wurtzite BeO alloyed with Zn at 8.33% of the cation sites, stress-free, one quasi-random Be44Zn4O48 cell
functional: r²SCAN+rVV10
V per cation: 14.37 Å³
lattice parameter ratio c/a: 1.621
ū (cell-averaged internal parameter): 0.3781

polar orthorhombic (space group No. 29) ZrO$_2$ with Ce on 6.25% of cation sites, the dopants arranged to fill adjacent cation planes normal to c in turn, stress-free, Zr30Ce2O64 cell, uniform polarization reversal with the polar and spacer layers swapping roles
functional: r²SCAN+rVV10
V$_{TS}$ per cation: 34.40 Å³
computed band gap E$_g$ (at the transition state): 2.56 eV

Sr-doped polar orthorhombic Hf$_{0.5}$Zr$_{0.5}$O$_2$ (Pca2₁) with Sr on 6.25% of cation sites and charge-compensating vacancies on 3.12% of O sites, stress-free, one quasi-random Hf15Zr15Sr2O62 cell, uniform polarization reversal with oxygen crossing the cation planes, through Pbcm
functional: r²SCAN+rVV10
V$_{TS}$ per cation: 33.45 Å³
computed band gap E$_g$ (at the transition state): 3.96 eV

wurtzite Al$_{0.75}$Sc$_{0.25}$N alloyed with B at 8.33% of the cation sites, (0001) film at +3% biaxial strain, one quasi-random Al32Sc12B4N48 cell, uniform polarization reversal through the layered hexagonal structure
functional: r²SCAN+rVV10
V$_{TS}$ per cation: 20.81 Å³
axial ratio c/a at the transition state: 1.334
computed band gap E$_g$ (at the transition state): 1.96 eV

polar orthorhombic (Pca21) Hf0.5Zr0.5O2 with Y on 6.25% of the cation sites and compensating vacancies on 1.56% of the O sites, clamped to the polar phase's (001) plane at -2% biaxial strain, in its own lowest orientation, one quasi-random Hf15Zr15Y2O63 cell
functional: r²SCAN+rVV10
V per cation: 33.75 Å³
σ$_∥$ (mean in-plane stress, tensile positive): -1.2 GPa

wurtzite AlN alloyed with Sc at 16.7% of the cation sites, (0001) film at -2% biaxial strain, one quasi-random Al40Sc8N48 cell
functional: r²SCAN+rVV10
V per cation: 21.37 Å³
lattice parameter ratio c/a: 1.630
ū (cell-averaged internal parameter): 0.3795
σ$_∥$ (mean in-plane stress, tensile positive): -8.4 GPa

wurtzite GaN with In on 16.7% of the cation sites, stress-free, one quasi-random Ga40In8N48 cell, lowest unconstrained path found for polarization reversal in 48 formula units
functional: r²SCAN+rVV10
V$_{TS}$ per cation: 24.43 Å³
axial ratio c/a at the transition state: 1.639
computed band gap E$_g$ (at the transition state): 1.70 eV

wurtzite AlN alloyed with Lu at 50% of the cation sites, stress-free, one quasi-random Al24Lu24N48 cell, uniform polarization reversal through the layered hexagonal structure
functional: r²SCAN+rVV10
V$_{TS}$ per cation: 25.25 Å³
axial ratio c/a at the transition state: 1.271
computed band gap E$_g$ (at the transition state): 1.39 eV

t-ZrO$_2$:Mg (P42/nmc) with 3.12% Mg on the cation sublattice and 1.56% charge-compensating V_O on the O sublattice, clamped to the polar phase's (111) plane at -2% biaxial strain, in its own lowest orientation, one quasi-random Zr31MgO63 cell
functional: r²SCAN+rVV10
V per cation: 33.28 Å³
σ$_∥$ (mean in-plane stress, tensile positive): -2.5 GPa

Cd-doped polar orthorhombic ZrO$_2$ (Pca2₁) with Cd on 3.12% of cation sites and charge-compensating vacancies on 1.56% of O sites, stress-free, one quasi-random Zr31CdO63 cell, uniform polarization reversal through the tetragonal structure
functional: r²SCAN+rVV10
V$_{TS}$ per cation: 34.05 Å³
computed band gap E$_g$ (at the transition state): 3.96 eV

La-doped layered hexagonal Al$_{0.75}$Sc$_{0.25}$N (8.33% of cation sites, layers held flat), clamped to the wurtzite phase's (0001) plane at +2% biaxial strain, one quasi-random Al32Sc12La4N48 cell
functional: r²SCAN+rVV10
V per cation: 22.35 Å³
lattice parameter ratio c/a: 1.363
σ$_∥$ (mean in-plane stress, tensile positive): -13.4 GPa

zinc blende GaN co-doped with 25% Ca and 25% Ti on the cation sites, stress-free, one quasi-random Ga24Ca12Ti12N48 cell
functional: r²SCAN+rVV10
V per cation: 25.91 Å³

zinc blende Al$_{0.75}$Sc$_{0.25}$N doped with Ti on 18.8% of cation sites, charge-compensated by cation vacancies on 6.25% of cation sites, stress-free, one quasi-random Al24Sc12Ti9N48 cell
functional: r²SCAN+rVV10
V per cation: 23.29 Å³

Ca,W-codoped polar orthorhombic Hf$_{0.5}$Zr$_{0.5}$O$_2$ (Pca2₁) with 6.25% Ca and 6.25% W on the cation sites, stress-free, one quasi-random Hf14Zr14Ca2W2O64 cell, uniform polarization reversal with the polar and spacer layers swapping roles
functional: r²SCAN+rVV10
V$_{TS}$ per cation: 33.85 Å³
computed band gap E$_g$ (at the transition state): 2.99 eV

hexagonal wurtzite Ga$_{0.75}$Sc$_{0.25}$N with compensating cation and N vacancies at sublattice site fractions of 2.08% and 2.08% respectively, stress-free, one quasi-random Ga35Sc12N47 cell, lowest unconstrained path found for polarization reversal in 48 formula units
functional: r²SCAN+rVV10
V$_{TS}$ per cation: 24.58 Å³
axial ratio c/a at the transition state: 1.603
computed band gap E$_g$ (at the transition state): 1.66 eV

tetragonal (P42/nmc) ZrO2 with Y on 6.25% of the cation sites and Nb on 6.25% of the cation sites, stress-free, one quasi-random Zr28Y2Nb2O64 cell
functional: r²SCAN+rVV10
V per cation: 33.77 Å³

Sc-doped m-Hf$_{0.5}$Zr$_{0.5}$O$_2$ (P21/c), 12.5 cat% Sc, with 3.12% compensating O vacancies, clamped to the polar phase's (001) plane at +2% biaxial strain, in its own lowest orientation, one quasi-random Hf14Zr14Sc4O62 cell
functional: r²SCAN+rVV10
V per cation: 34.71 Å³
σ$_∥$ (mean in-plane stress, tensile positive): -0.1 GPa

wurtzite AlN alloyed with Sc at 50% of the cation sites, (0001) film at -3% biaxial strain, one quasi-random Al24Sc24N48 cell, uniform polarization reversal through the layered hexagonal structure
functional: r²SCAN+rVV10
V$_{TS}$ per cation: 21.36 Å³
axial ratio c/a at the transition state: 1.394
computed band gap E$_g$ (at the transition state): 1.30 eV

t-ZrO$_2$ (space group P42/nmc) with 6.25% Si placed in adjacent cation planes in turn, the planes perpendicular to b of the polar phase, stress-free, Zr30Si2O64 cell
functional: r²SCAN+rVV10
V per cation: 33.12 Å³

wurtzite GaN alloyed with In at 33.3% of the cation sites, (0001) film at -3% biaxial strain, one quasi-random Ga32In16N48 cell, lowest unconstrained path found for polarization reversal in 48 formula units
functional: r²SCAN+rVV10
V$_{TS}$ per cation: 24.97 Å³
axial ratio c/a at the transition state: 1.765
computed band gap E$_g$ (at the transition state): 1.32 eV

non-polar orthorhombic (Pbcn) HfO2 with Ca on 3.12% of the cation sites and compensating vacancies on 1.56% of the O sites, stress-free, one quasi-random Hf31CaO63 cell
functional: r²SCAN+rVV10
V per cation: 36.42 Å³

polar orthorhombic (Pca21) HfO2, (011) film at +2% biaxial strain
functional: r²SCAN+rVV10
V per cation: 33.91 Å³
avg. polar displacement of anions vs. ideal fluorite lattice sites: 0.267 Å
σ$_∥$ (mean in-plane stress, tensile positive): 7.2 GPa

orthorhombic Pca2_1 Hf$_{0.5}$Zr$_{0.5}$O$_2$:Sc (6.25% of cation sites) with compensating vacancies on 1.56% and additional uncompensated vacancies on 3.12% of the O sites, stress-free, one quasi-random Hf15Zr15Sc2O61 cell
functional: r²SCAN+rVV10
V per cation: 33.38 Å³
avg. polar displacement of anions vs. ideal fluorite lattice sites: 0.277 Å

B3-type Al$_{0.67}$Sc$_{0.33}$N with Y at 4.17% cation-site occupancy, stress-free, one quasi-random Al30Sc16Y2N48 cell
functional: r²SCAN+rVV10
V per cation: 23.81 Å³